Computed values

- monoclinic WReS2Se2 in #6, +1.5% (001) biaxial strain: DFT (LDA) cell volume per atom 18.3 Å3/atom
- CaF2-type NiSi2: DFT (PBE) DOS within ~0.2 eV of EF 0.304 states/eV per atom, ⟨vF⟩ 6.861 10⁵ m/s, Hill shear modulus 47.31 GPa, polycrystalline Young's modulus (Hill) 128.0 GPa, single-crystal elastic constant C11 180.9 GPa, single-crystal elastic constant C12 126.7 GPa
- rhombohedral Hf2Zr2TiO10 in #166: DFT (PBEsol) cell volume per atom 10.4 Å3/atom
- orthorhombic Sc4HfZrO10 in #38, -1% (001) biaxial strain: DFT (PBEsol) longest center-to-vertex distance in the Sc coordination polyhedron 2.269 Å, out-of-plane strain normal to (001) 0.842 %